First-principles data

A neutral manganese vacancy in manganese iron indium nitride Mn2FeInN (space group No. 123) (supercell size: 30 atoms) was studied in HSE06 hybrid DFT, where its near-Fermi-level density of states (DOS, window half-width ≈ 0.4 eV) equals 0.289 states/eV per atom, its spin polarization ratio near the Fermi energy equals -17.99 %, its net spin magnetization integrated over the cell equals 57.19 μB and its largest atomic spin magnetic moment equals 3.689 μB. Within DFT (PBEsol), Sc5Al3 (space group I4/mmm) is found to have a B_0 of 73 GPa. A neutral sulfur vacancy (site 1 of 8) in titanium tin sulfide TiSn3S8 (space group No. 156) (supercell size: 48 atoms) was studied in HSE06+D3(BJ), where its calculated electronic gap between occupied and empty levels equals 0.805 eV, its net spin magnetization integrated over the cell equals 2 μB and its largest atomic spin magnetic moment equals 0.601 μB. The (010) surface plane of iron gallium germanide FeGaGe (space group No. 70) (t_film = 4.3 Å) was studied in DFT (PBEsol), where its specific surface energy equals 1.43 J m⁻². Within MACE-MPA-0 (machine-learned potential), a neutral germanium vacancy (6-fold site) in titanium niobium germanide TiNbGe (space group No. 189) (27-atom supercell, referenced to the pure elements) is found to have a defect formation energy of 2.81 eV. The (11-20) surface plane of barium palladium germanide BaPd2Ge (space group No. 194) (t_film = 4.4 Å) was studied in HSE06 hybrid DFT (remark: doubtful), where its conduction band minimum below the vacuum level equals 3.04 eV. intermetallic Ta4NbFe (space group No. 12) was studied in DFT (PBEsol), where its mixing enthalpy with respect to C2/m Ta5Fe and C2/m Nb5Fe equals -20.83 meV per atom, its Poisson's ratio (Hill) equals 0.340, its isotropic aggregate V_P equals 4.630 km s⁻¹, its transverse elastic wave velocity in the polycrystal equals 2.279 km s⁻¹ and its θ_D from elastic constants equals 300.6 K. Within DFT (PBEsol), a neutral Ga vacancy (5-fold site) in CaZnGa3 (space group I-4m2) (25-atom cell) is found to have a near-Fermi-level density of states (DOS, window half-width ≈ 0.4 eV) of 0.314 states/eV per atom.